Computed values

At the SCAN level, a neutral P vacancy (3-fold site) in MnPdP (P31m) (27-atom cell, from the pure elements) (remark: doubtful: it includes the strain energy of another functional's geometry) shows a defect formation enthalpy ΔH_f of 1.13 eV. According to DFT-r2SCAN, a neutral yttrium-site vacancy (next to 3 Sb and 3 Te) in triclinic Y6Sb2AsTe3 (P-1, triclinic) (pure-element reservoirs, 36-atom supercell) has a defect formation enthalpy ΔH_f of 1.91 eV. According to DFT-PBEsol, a neutral barium antisite on the strontium site in rhombohedral ordered Ba0.5Sr0.5Te (R3m, rhombohedral) (pure-element reservoirs, 28-atom supercell) has a defect formation enthalpy ΔH_f of -0.02 eV. According to DFT-HSE06, a neutral Cl vacancy in cubic CsCdCl3 (Pm-3m) (35-atom cell, from the pure elements) (remark: doubtful: it includes the strain energy of another functional's geometry) has a defect formation enthalpy ΔH_f of 2.96 eV. At the PET-MAD-S 1.6 (machine-learned potential) level, a neutral indium-site vacancy (site 3 of 3) in hexagonal Ag2In (P-6m2, hexagonal) (Ag-rich environment, 48 atoms per supercell) shows a defect formation enthalpy ΔH_f of 0.51 eV. At the PET-OMat-S+D3(BJ) (machine-learned potential) level, a neutral Zn-on-Te antisite (next to 3 Cd and 1 Zn) in MgCd3ZnTe5 (Cm) (30-atom cell, from the pure elements) shows a defect formation enthalpy ΔH_f of 3.09 eV. According to r²SCAN+rVV10, a neutral sulfur-site vacancy (next to 3 W) in rhombohedral TaWS2Se2 (R3m, rhombohedral) (pure-element reservoirs, 24-atom supercell) has a defect formation enthalpy ΔH_f of 4.02 eV. At the DFT-r2SCAN level, a neutral Fe vacancy in Fe2Co3 (I4/mmm) (25-atom cell, Fe-rich) (remark: doubtful: it includes the strain energy of another functional's geometry) shows a defect formation enthalpy ΔH_f of 2.51 eV. According to DFT-PBEsol, a neutral Ni vacancy in HNiOF (R3m) (28-atom cell, from the pure elements) (remark: doubtful) has a defect formation enthalpy ΔH_f of 1.87 eV. At the DFT (LDA) level, a neutral antimony antisite on the cobalt site in filled skutterudite Co4SnSb12 (pure-element reservoirs, 34-atom supercell) (remark: doubtful) shows a defect formation enthalpy ΔH_f of 3.07 eV. According to PET-OMat-S (machine-learned potential), a neutral magnesium-site vacancy (site 3 of 3) in orthorhombic Mg5Pt6Ni (Immm, orthorhombic) (pure-element reservoirs, 36-atom supercell) has a defect formation enthalpy ΔH_f of 2.62 eV. At the r²SCAN+SOC level, a neutral niobium-site vacancy in tetragonal Ti2NbSn (P4/mmm, tetragonal) (pure-element reservoirs, 32-atom supercell) shows a defect formation enthalpy ΔH_f of 1.78 eV. According to DFT-r2SCAN, a neutral scandium-site vacancy (site 1 of 3) in monoclinic Sc5Te8 (C2/m, monoclinic) (Sc-rich environment, 26 atoms per supercell) has a defect formation enthalpy ΔH_f of 5.24 eV. At the DFT-r2SCAN level, a neutral chromium antisite on the ruthenium site in cubic Cr2Ru (Fd-3m, cubic) (Cr-rich environment, 24 atoms per supercell) shows a defect formation enthalpy ΔH_f of 1.83 eV. According to MACE-MPA-0 (machine-learned potential), a neutral iodine-site vacancy in tetragonal Cs3Au2I (P4/mmm, tetragonal) (pure-element reservoirs, 24-atom supercell) has a defect formation enthalpy ΔH_f of 3.18 eV. At the SCAN level, a neutral indium-site vacancy in tetragonal IrInO4 (I41md, tetragonal) (pure-element reservoirs, 24-atom supercell) (remark: doubtful: it includes the strain energy of another functional's geometry) shows a defect formation enthalpy ΔH_f of 6.61 eV. At the PET-OMat-S (machine-learned potential) level, a neutral H interstitial in MnGe2Cl6 (C2/m) (27-atom cell, from the pure elements) (remark: doubtful: it includes the strain energy of another functional's geometry) shows a defect formation enthalpy ΔH_f of 1.32 eV. According to DFT-PBEsol, a neutral phosphorus-site vacancy (next to 1 Nb, 4 P and 4 Ta) in tetragonal ordered Ta0.5Nb0.5SiP (P4mm, tetragonal) (pure-element reservoirs, 24-atom supercell) has a defect formation enthalpy ΔH_f of 2.84 eV. At the GAM level, a neutral oxygen-site vacancy (site 4 of 4) in rhombohedral ZnV2O4 (R3m, rhombohedral) (pure-element reservoirs, 28-atom supercell) (remark: doubtful: it includes the strain energy of another functional's geometry) shows a defect formation enthalpy ΔH_f of 4.41 eV. According to PET-OMat-S (machine-learned potential), a neutral Co-on-Pt antisite in PdPtCo2Ge2 (P4mm) (24-atom cell, from the pure elements) has a defect formation enthalpy ΔH_f of 0.99 eV. According to DFT-HSE06, a neutral tellurium antisite on the selenium site (site 1 of 2) in orthorhombic ordered ZnSe0.75Te0.25 (Amm2, orthorhombic) (pure-element reservoirs, 32-atom supercell) (remark: doubtful: it includes the strain energy of another functional's geometry) has a defect formation enthalpy ΔH_f of 0.65 eV. According to MACE-MPA-0 (machine-learned potential), a neutral oxygen-site vacancy in rhombohedral potassium niobate (pure-element reservoirs, 35-atom supercell) has a defect formation enthalpy ΔH_f of 4.33 eV. According to MS-PBEl, a neutral zirconium antisite on the tantalum site (site 1 of 3) in trigonal ZrTaC2 (P3m1, trigonal) (pure-element reservoirs, 36-atom supercell) (remark: doubtful: it includes the strain energy of another functional's geometry) has a defect formation enthalpy ΔH_f of -0.76 eV. At the DFT-HSE06 level, a neutral Hf vacancy (site 1 of 4) in Hf7C3 (R-3m) (30-atom cell, Hf-rich) (remark: doubtful: it includes the strain energy of another functional's geometry) shows a defect formation enthalpy ΔH_f of 3.20 eV.